According to r2SCAN+rVV10, the ligand transfer F* + SiCl4 → Cl* + SiFCl3, which hands Cl to a top Si atom (originally bonded to 3 N and 1 F) on (0001)-oriented β-Si3N4 with a mixed surface termination of F (6.0 per nm²) and NH (6.0 per nm²) (cell area 1.50 nm²) (remark: not checked against measurements) has an adsorption energy before reaction (negative if bound) of -0.39 eV, a ΔE (separated reactants → separated products) of 0.12 eV, a reaction energy to the adsorbed products, referenced to the separated reactants, excluding desorption of -0.32 eV and a desorption energy of the product molecule of 0.44 eV.